Calculated properties

At the r²SCAN level, tetragonal MnCu₂SiS₄ (space group I4̄2m) (T = 300 K) shows an a-axis κph within one 100 nm crystallite of 2.7 W/(m K), a lattice thermal conductivity along the b axis within a single 100 nm grain of 2.7 W/(m K) and a lattice contribution to the thermal conductivity along c within one grain of size 100 nm of 2.4 W/(m K).

According to r²SCAN, Sr2WN3 (space group P-1) (at 600 K) has an a-axis κph within one 100 nm crystallite of 1.3 W/(m K), a lattice thermal conductivity along the b axis within a single 100 nm grain of 1.5 W/(m K) and a lattice contribution to the thermal conductivity along c within one grain of size 100 nm of 1.6 W/(m K).

At the r²SCAN level, K2PbO3 (space group Pnma) (at 300 K) shows an a-axis κph within one 100 nm crystallite of 2.1 W/(m K), a lattice thermal conductivity along the b axis within a single 100 nm grain of 1.1 W/(m K) and a lattice contribution to the thermal conductivity along c within one grain of size 100 nm of 0.85 W/(m K).

According to r²SCAN, rhombohedral Al₄CdP₄Se (space group R3m) (T = 300 K) has an a-axis κph within one 100 nm crystallite of 14 W/(m K), a lattice thermal conductivity along the b axis within a single 100 nm grain of 14 W/(m K) and a lattice contribution to the thermal conductivity along c within one grain of size 100 nm of 2.0 W/(m K).

According to r2SCAN+rVV10, tetragonal CuHg₂GaSe₄ (copper mercury gallium selenide) (space group I4̄2m) (T = 300 K) has an a-axis κph within one 100 nm crystallite of 1.0 W/(m K), a lattice thermal conductivity along the b axis within a single 100 nm grain of 1.0 W/(m K) and a lattice contribution to the thermal conductivity along c within one grain of size 100 nm of 0.50 W/(m K).

At the r²SCAN level, melilite-type Be₂Sm₂GeO₇ (T = 300 K) shows an a-axis κph within one 100 nm crystallite of 3.8 W/(m K), a lattice thermal conductivity along the b axis within a single 100 nm grain of 3.8 W/(m K) and a lattice contribution to the thermal conductivity along c within one grain of size 100 nm of 3.5 W/(m K).

According to r²SCAN, Ca10(PO4)6S (space group P-3) (at 300 K) has an a-axis κph within one 100 nm crystallite of 1.1 W/(m K), a lattice thermal conductivity along the b axis within a single 100 nm grain of 1.1 W/(m K) and a lattice contribution to the thermal conductivity along c within one grain of size 100 nm of 1.6 W/(m K).

At the r2SCAN+U level, monoclinic CsCoF₃ (cesium cobalt fluoride) (space group C2/m) (T = 300 K) shows an a-axis κph within one 100 nm crystallite of 1.3 W/(m K), a lattice thermal conductivity along the b axis within a single 100 nm grain of 1.3 W/(m K) and a lattice contribution to the thermal conductivity along c within one grain of size 100 nm of 1.8 W/(m K).

At the r²SCAN level, monoclinic Li₅ReO₆ (lithium rhenium oxide) (space group C2/m) (T = 300 K) shows an a-axis κph within one 100 nm crystallite of 3.1 W/(m K), a lattice thermal conductivity along the b axis within a single 100 nm grain of 2.9 W/(m K) and a lattice contribution to the thermal conductivity along c within one grain of size 100 nm of 2.6 W/(m K).

At the r²SCAN level, Cu11V6O26 (space group P-1) (at 300 K) shows an a-axis κph within one 100 nm crystallite of 1.6 W/(m K), a lattice thermal conductivity along the b axis within a single 100 nm grain of 1.3 W/(m K) and a lattice contribution to the thermal conductivity along c within one grain of size 100 nm of 2.2 W/(m K).

According to r2SCAN+U, triclinic FeMg₂TeO₆ (space group P1) (T = 600 K) has an a-axis κph within one 100 nm crystallite of 3.3 W/(m K), a lattice thermal conductivity along the b axis within a single 100 nm grain of 3.1 W/(m K) and a lattice contribution to the thermal conductivity along c within one grain of size 100 nm of 3.0 W/(m K).

According to r2SCAN+rVV10, tetragonal CuMnIn₂Te₄ (copper manganese indium telluride) (space group I4̄2m) (T = 300 K) (remark: metallic, and in good metals electrons carry most of the heat; the lattice part leaves out scattering by electrons, so may be too high) has an a-axis κph within one 100 nm crystallite of 1.3 W/(m K), a lattice thermal conductivity along the b axis within a single 100 nm grain of 1.3 W/(m K) and a lattice contribution to the thermal conductivity along c within one grain of size 100 nm of 1.0 W/(m K).

According to r2SCAN+U, trigonal Mn₄Nb₂O₉ (manganese niobium oxide) (space group P3̄c1) (T = 300 K) has an a-axis κph within one 100 nm crystallite of 3.0 W/(m K), a lattice thermal conductivity along the b axis within a single 100 nm grain of 3.0 W/(m K) and a lattice contribution to the thermal conductivity along c within one grain of size 100 nm of 3.2 W/(m K).

At the r²SCAN level, rhombohedral neodymium oxyfluoride (space group R3̄m) (T = 600 K) shows an a-axis κph within one 100 nm crystallite of 3.4 W/(m K), a lattice thermal conductivity along the b axis within a single 100 nm grain of 3.4 W/(m K) and a lattice contribution to the thermal conductivity along c within one grain of size 100 nm of 2.2 W/(m K).

At the r²SCAN level, trigonal scandium oxysulfide (Sc₂O₂S) (space group P3̄m1) (T = 600 K) shows an a-axis κph within one 100 nm crystallite of 6.3 W/(m K), a lattice thermal conductivity along the b axis within a single 100 nm grain of 6.3 W/(m K) and a lattice contribution to the thermal conductivity along c within one grain of size 100 nm of 4.2 W/(m K).

According to r2SCAN+U, NaMnF4 (space group P21/c) (at 300 K) has an a-axis κph within one 100 nm crystallite of 1.8 W/(m K), a lattice thermal conductivity along the b axis within a single 100 nm grain of 2.4 W/(m K) and a lattice contribution to the thermal conductivity along c within one grain of size 100 nm of 2.7 W/(m K).